First-principles data

DFT (r2SCAN) gives SrCuP [#194] (remark: doubtful: it includes the strain energy of another functional's geometry) an enthalpy of formation of -0.94 eV per atom.
rSCAN gives PbSiCSn [#156] (remark: doubtful: it includes the strain energy of another functional's geometry) an enthalpy of formation of 0.66 eV per atom.